Simulation summary

BeSO4 (I-4), neutral F interstitial, 30-atom cell, from the pure elements / SevenNet-l3i5 (machine-learned potential) / E_f 0.68 eV
NiAs-type chromium(II) telluride, (112̄0) slab, 4.0 Å film / DFT (PBEsol) / largest atomic spin magnetic moment 3.572 μ_B
hexagonal MoTaCN (P6̄m2) / PET-MAD-S 1.6 (machine-learned potential) / enthalpy of formation -0.57 eV atom⁻¹
monoclinic Al₂GaInN₄ (Cm), (010) slab, 4.8 Å film / HSE06@PBE / E_vac − E_CBM 3.94 eV
hexagonal MoTiS₄ (P6̄m2), neutral missing S atom (VS) (next to 3 Ti), 24-atom cell, from the pure elements / PBE+D3(BJ) / E_f 1.79 eV
tetragonal In₂PAs (I4̄2d) / PET-OMAD-S (machine-learned potential) / stiffness matrix element C44 38.96 GPa
vacancy-ordered double perovskite cesium hexachlorotellurate(IV) / HSE06@PBE / theoretical Eg (direct) 3.637 eV
trigonal AlGaAs₂ (P3m1), (112̄0) slab, 8.0 Å film / PET-OMat-S+D3(BJ) (machine-learned potential) / surface energy 0.81 J m-2
MgZn3O4 (P3m1) / DFT-LDA / cell parameter a 3.213 Å / cell length c 10.25 Å / density 5.155 g/cm^3 / mean distance to the closest neighbouring atom 1.950 Å / shortest interatomic distance 1.941 Å
LiCdPtSn (F-43m), (110) surface, 6.9 Å film / WC (remark: doubtful: it includes the strain energy of another functional's geometry) / surface energy 0.84 J m-2
trigonal Al₆As₂PSb₃ (P31m), neutral P-on-Al antisite defect (PAl) (next to 1 As and 3 Sb), 36-atom cell / DFT (PBEsol) (remark: doubtful) / total spin moment ms of the cell 0.235 μ_B / largest atomic spin magnetic moment 0.025 μ_B
ScAlO3 (R-3), neutral O vacancy, 40-atom cell / DFT-LDA / theoretical largest energy gap near the Fermi level 2.844 eV / theoretical energy gap between occupied and unoccupied states 1.299 eV
tetragonal BiGaZr₂Te₂ (P4̄m2) / DFT (PBEsol) / cell parameter a 3.992 Å / cell length c 8.647 Å
orthorhombic sodium cobalt oxide (Pmmn), (010) slab, 8.6 Å film / DFT (PBEsol) / theoretical Eg 0.00 eV
trigonal SnGe₃ (P3m1), Ge-site Sb (SbGe) (next to 4 Ge), 1 in 27 / DFT-LDA (remark: doubtful: it includes the strain energy of another functional's geometry) / substitution energy E_sub 0.50 eV
cubic PdRbCsCl₆ (F4̄3m), neutral missing Cl atom (VCl), 36-atom cell / DFT-LDA (remark: doubtful) / total spin moment ms of the cell 1 μ_B